| crystal | symmetry | system | theory | density of states within about 0.2 eV of the Fermi level [states/eV per atom] | spin polarisation near the Fermi level [%] | largest spin moment on one atom [μB] |
|---|---|---|---|---|---|---|
| Ag₂Cu₂Co | #156 | pressure: 16 GPa | PBEsol | 1.016 | -66.78 | 1.215 |